DFT results

Q: What does r2SCAN give for Hg2SO4 [P2/c]?
A: The highest vibration at Γ, without the longitudinal shift is 1193 cm⁻¹, the scattering efficiency of the strongest Raman line between 120 and 400 cm⁻¹ is 349.5 10⁻⁹ per cm and steradian, the scattering efficiency of all the Raman lines between 120 and 400 cm⁻¹, longitudinal ones aside is 787.6 10⁻⁹ per cm and steradian and the share of the strongest Raman line between 120 and 400 cm⁻¹ in the spectrum's area is 26 %.

Task: estimate the r2SCAN+rVV10 result for Cs2LiRhF6 [Fm-3m].
Answer: highest vibration at Γ, without the longitudinal shift 491 cm⁻¹, frequency of the strongest Raman line 491 cm⁻¹, scattering efficiency of the strongest Raman line above 50 cm⁻¹ 74.1 10⁻⁹ per cm and steradian, scattering efficiency of all the Raman lines above 50 cm⁻¹, longitudinal ones aside 152.5 10⁻⁹ per cm and steradian and share of the strongest Raman line in the area of all above 50 cm⁻¹, longitudinal ones aside 49 %

Task: estimate the r2SCAN result for CaPbTi2O6 [R3].
Answer: highest vibration at Γ, without the longitudinal shift 813 cm⁻¹, strongest Raman line between 120 and 400 cm⁻¹ 279 cm⁻¹, scattering efficiency of the strongest Raman line between 120 and 400 cm⁻¹ 1652.6 10⁻⁹ per cm and steradian, scattering efficiency of all the Raman lines between 120 and 400 cm⁻¹, longitudinal ones aside 4069.2 10⁻⁹ per cm and steradian and share of the strongest Raman line between 120 and 400 cm⁻¹ in the spectrum's area 28 %

Q: What does r2SCAN give for Li2Tl [Cmcm]?
A: The highest vibration at Γ, without the longitudinal shift is 347 cm⁻¹, the lowest optical vibration is 34 cm⁻¹ and the root-mean-square frequency of the vibrations is 227 cm⁻¹.

Task: estimate the r2SCAN+rVV10 result for HgBr2 [P42/mnm].
Answer: highest vibration at Γ, without the longitudinal shift 247 cm⁻¹, frequency of the strongest Raman line 183 cm⁻¹, scattering efficiency of the strongest Raman line above 50 cm⁻¹ 4541.2 10⁻⁹ per cm and steradian, scattering efficiency of all the Raman lines above 50 cm⁻¹, longitudinal ones aside 7513.2 10⁻⁹ per cm and steradian and share of the strongest Raman line in the area of all above 50 cm⁻¹, longitudinal ones aside 60 %

Task: estimate the r2SCAN result for Ag2AlBS4 [P2221].
Answer: highest vibration at Γ, without the longitudinal shift 661 cm⁻¹, frequency of the strongest infrared line 457 cm⁻¹, share of the strongest infrared line in the strength of all 19 %, strength of the strongest infrared line 628 km/mol per formula unit and strength per volume of all the infrared lines 22.28 km/mol per Å³

Task: estimate the r2SCAN+rVV10 result for Li3Mg2Co3O8 [R-3m].
Answer: highest vibration at Γ, without the longitudinal shift 637 cm⁻¹, frequency of the strongest infrared line 522 cm⁻¹, share of the strongest infrared line in the strength of all 32 %, strength of the strongest infrared line 2882 km/mol per formula unit and strength per volume of all the infrared lines 69.21 km/mol per Å³

Q: What does r2SCAN give for Ba3(BO3)(PO4) [P63mc]?
A: The highest vibration at Γ, without the longitudinal shift is 1196 cm⁻¹, the strongest Raman line between 120 and 400 cm⁻¹ is 177 cm⁻¹, the scattering efficiency of the strongest Raman line between 120 and 400 cm⁻¹ is 31.1 10⁻⁹ per cm and steradian, the scattering efficiency of all the Raman lines between 120 and 400 cm⁻¹, longitudinal ones aside is 54.5 10⁻⁹ per cm and steradian and the share of the strongest Raman line between 120 and 400 cm⁻¹ in the spectrum's area is 24 %.